DFT results

Compound & Symmetry & Method & Result \\
\hline
Rb3CoF6 & P-1 & r2SCAN+U & dNN(Co–F) 1.90 angstrom; dNN(Rb–F) 2.68 angstrom \\
C7H14Cl2N4O2Zn & P-1 & r2SCAN+rVV10 & dNN(H–Cl) 2.26 angstrom \\
In3Pd12Y & P4/mmm & DFT-r2SCAN & dNN(Pd–In) 2.81 angstrom; shortest Pd–Pd bond length 2.81 angstrom; dNN(Y–Pd) 2.85 angstrom \\
Cd3PtO2(BO3)2 & C2/m & DFT-r2SCAN & dNN(B–O) 1.35 angstrom; dNN(Pt–O) 2.01 angstrom; dNN(Cd–O) 2.24 angstrom \\
C4H14F6N8S2Si & P-1 & r2SCAN+rVV10 & dNN(N–H) 1.01 angstrom; dNN(C–N) 1.31 angstrom; dNN(C–S) 1.68 angstrom; dNN(Si–F) 1.68 angstrom \\
WTa5 & P4/mmm & DFT-r2SCAN & dNN(Ta–W) 2.80 angstrom; shortest Ta–Ta bond length 2.84 angstrom \\
HgMn4Cl8 & C2/m & r2SCAN+U & dNN(Mn–Cl) 2.53 angstrom; shortest Hg–Hg bond length 3.73 angstrom \\
Sr2MgPt4Zn3 & P-4m2 & DFT-r2SCAN & dNN(Pt–Zn) 2.53 angstrom; dNN(Mg–Pt) 2.62 angstrom; dNN(Sr–Zn) 3.25 angstrom \\
TaNpBaO6 & P-31c & DFT-r2SCAN & dNN(Ta–O) 2.00 angstrom; dNN(Np–O) 2.14 angstrom; dNN(Ba–O) 2.73 angstrom \\
Pt3Te2 & C2/c & DFT-r2SCAN & dNN(Pt–Te) 2.63 angstrom \\
Ir6CrMo & P4/mmm & DFT-r2SCAN & dNN(Cr–Ir) 2.71 angstrom; shortest Ir–Ir bond length 2.71 angstrom; dNN(Mo–Ir) 2.71 angstrom \\
RaSrBr4 & R-3m & r2SCAN+rVV10 & dNN(Sr–Br) 3.14 angstrom; dNN(Ra–Br) 3.35 angstrom \\
AgNbWO6 & P-31c & DFT-r2SCAN & dNN(W–O) 1.92 angstrom; dNN(Nb–O) 1.99 angstrom; dNN(Ag–O) 2.45 angstrom \\
Y5BS4 & I4/m & DFT-r2SCAN & dNN(Y–B) 2.58 angstrom; dNN(Y–S) 2.76 angstrom \\
Sc3Co2B2N3 & I4/mmm & DFT-r2SCAN & dNN(B–N) 1.48 angstrom; dNN(Co–B) 2.01 angstrom; dNN(Sc–N) 2.13 angstrom \\
TlGeS2 & Pnma & r2SCAN+rVV10 & dNN(Ge–S) 2.16 angstrom; dNN(Tl–S) 3.08 angstrom; dNN(Tl–Ge) 3.13 angstrom \\
GaAu3Sr3 & C2/m & DFT-r2SCAN & dNN(Au–Ga) 2.58 angstrom; shortest Au–Au bond length 2.91 angstrom; dNN(Sr–Au) 3.26 angstrom \\
Be2BaCs2F8 & R-3m & DFT-r2SCAN & dNN(Be–F) 1.54 angstrom; dNN(Ba–F) 2.69 angstrom; dNN(Cs–F) 2.91 angstrom \\
Sr3CaAg2 & C2/m & DFT-r2SCAN & shortest Ag–Ag bond length 2.87 angstrom; dNN(Ca–Ag) 3.17 angstrom; dNN(Sr–Ag) 3.26 angstrom \\
VMgRbO4 & F-43m & DFT-r2SCAN & dNN(V–O) 1.70 angstrom; dNN(Mg–O) 1.90 angstrom; dNN(Rb–O) 3.47 angstrom \\
U2Cs3SCl10 & I4/mmm & r2SCAN+U & dNN(U–S) 2.55 angstrom; dNN(U–Cl) 2.60 angstrom; dNN(Cs–Cl) 3.73 angstrom \\
Zn3Cu2Rh2 & R-3m & DFT-r2SCAN & dNN(Cu–Zn) 2.52 angstrom; dNN(Rh–Zn) 2.54 angstrom \\
α-Cr2CaO4 & - & r2SCAN+U & dNN(Cr–O) 1.96 angstrom; dNN(Ca–O) 2.28 angstrom \\
Ca3Ge3V2O12 & P-1 & r2SCAN+U & dNN(Ge–O) 1.76 angstrom; dNN(V–O) 2.00 angstrom; dNN(Ca–O) 2.37 angstrom \\